crystal	space group	method	calculated band-gap energy [eV]
RbGeOF	Pna21	HSE06	4.20
RbGdO2	R-3m	HSE06	4.96
ScTaO4	Cmmm	HSE06	4.20
Sn3Ge20	Pm-3n	HSE06	1.75
Zn8B12O25	Amm2	HSE06	4.96
YIrO3	Pnma	HSE06	2.80
K2BaSiTe4	P-421c	HSE06	1.97
Sr2Mg7As6	P-31m	HSE06	1.42
LiAc2CuO2Se2	P-4m2	HSE06	2.92
Ca6Sc2O9	P-31m	HSE06	5.38
Mg2P7Br	P-31m	DD-r2SCANH with spin-orbit coupling	3.94
Ba3Sr6Mg6Cu6As4P8	C2/m	HSE06	1.11